Calculated properties

1. triclinic C5H11F4N2P (P-1, triclinic): r2SCAN+rVV10 2p-projected electron count per N site in the occupied bands 3.1, centre of gravity of the occupied N 2p states with respect to the top of the valence band -5.05 eV, 2p-projected electron count per F site in the occupied bands 5.6, centre of gravity of the occupied F 2p states with respect to the top of the valence band -4.87 eV